## a free-standing (110) film of 6 cation layers cut from rutile (P42/mnm) TiO2, 2×1 cell, bare, doped with 1 Hf for Ti per 38 Å² cell, dopants in the outermost cation layer
LDA on r2SCAN+rVV10 geometries results
remark: not checked against measurements
solution energy (taking up monoclinic HfO2 and giving off rutile TiO2): 0.623 eV per Hf
dopant-induced shift in the vacuum-level step ΔE_vac (dopant side minus far side): 0.19 eV

## a free-standing (001) film of 6 cation layers cut from monoclinic (P21/c) ZrO2, 2×1 cell, bare, doped with 1 Hf for Zr per 54 Å² cell, dopants in the middle layers
one-shot HSE06 on r2SCAN+rVV10 orbitals and geometries results
remark: not checked against measurements
solution energy (taking up monoclinic HfO2 and giving off monoclinic ZrO2): 0.020 eV per Hf